{"compound": "Zr2CrTi2Mn", "space_group": "Cmcm", "method": "PET-OMat-S (machine-learned potential)", "G_VRH [GPa]": 16.71, "aggregate Young's modulus Y (VRH) [GPa]": 47.86, "isotropic Poisson ratio (VRH)": 0.432, "polycrystalline longitudinal sound velocity [km/s]": 4.678, "polycrystalline transverse sound velocity [km/s]": 1.618, "θ_D from the mean sound velocity [K]": 214.3}
{"compound": "Ta7Mo", "space_group": "R-3m", "system": "+3.6% uniaxial strain along [1-100]", "method": "PBEsol", "electronic density of states near the Fermi level (within about 0.2 eV) [states/eV per atom]": 1.196, "strain-induced change in total energy [meV/atom]": 12.47, "stress along the uniaxial loading direction (positive for tension) [GPa]": 6.388}